| formula | symmetry | case | functional | remark | result |
|---|---|---|---|---|---|
| θ-CuAl<sub>2</sub> | #140 | (101) surface plane, 9.4 Å thin film | DFT-LDA | - | work function φ 4.7 eV |
| Sn<sub>2</sub>Sr<sub>3</sub>GeF<sub>18</sub> | #155 | - | RS-DDH | - | calculated band-gap energy 11.1 eV |
| Tl<sub>3</sub>Cs<sub>2</sub>I<sub>5</sub> | #12 | - | HSE06 hybrid DFT | - | average volume per atom 52 Å³ per atom |
| Au<sub>6</sub>La<sub>5</sub>Ca | #71 | (100) surface plane, 7.9 Å thin film | optB88-vdW | doubtful: it includes the strain energy of another functional's geometry | surface energy per unit area 1.0 J m⁻² |
| Ag<sub>2</sub>Cr<sub>2</sub>SbS<sub>6</sub> | #12 | (010) surface plane, 5.4 Å thin film | PBEsol+DMFT | - | maximum long-time d-shell magnetic moment in the paramagnetic phase 3.126 μB; instantaneous d-shell moment (maximum over sites) 3.378 μB |
| BaSrAg2Te2F2 | P4mm | S substituting for Te (site 2 of 2), 1 in 8 | r2SCAN meta-GGA | - | a-axis lattice constant 4.409 Å; c-axis lattice parameter 9.642 Å; ⟨d⟩ from the doped site to its 4 NNs 2.754 Å; change in cell volume per atom -2.100 % |
| CoPt2Ni3 | P3m1 | (11-20) surface, 5.3 Å film | GGA-PBEsol | - | magnetic moment per atom 0.8 μB per atom |
| ordered Zr<sub>0.75</sub>Ti<sub>0.25</sub>As | #156 | (11-20) surface plane, 9.3 Å thin film | r2SCAN meta-GGA | - | work function φ 4.0 eV |
| 1T-SnSe2 | P-3m1 | B substituting for Sn, 1 in 9 | PET-OMAD-S (machine-learned potential) | doubtful: it includes the strain energy of another functional's geometry | ΔE<sub>sub</sub> 2.0 eV |
| In2Al2PSb2As | Cmm2 | - | MACE-MPA-0 (machine-learned potential) | - | G<sub>VRH</sub> 24.24 GPa; VRH Young's modulus 63.52 GPa; ω<sub>max</sub>(Γ) of the simulation cell 356.4 cm⁻¹; energy relative to the composition-weighted average of In<sub>2</sub>Al<sub>2</sub>PAs<sub>3</sub> and In<sub>2</sub>Al<sub>2</sub>PSb<sub>3</sub> in their Cmm2 forms 15.81 meV atom⁻¹; VRH Poisson's ratio 0.310; H<sub>V</sub> (empirical estimate) 3.660 GPa |
| Cu<sub>6</sub>La<sub>2</sub>Sr | - | (10-10) slab, ~13 Å thick ({11-20} of the parent hexagonal lattice), outermost Cu replaced by Li | r2SCAN meta-GGA | - | magnetic moment per atom 0.1 μB per atom |
| RuIrCu2Al8 | C222 | neutral Cu-on-Al antisite (next to 11 Al, 2 Cu and 2 Ru), 36-atom cell | r2SCAN meta-GGA | - | average nearest-neighbor outward relaxation at the defect site -0.029 Å; max. displacement of host atoms 0.140 Å |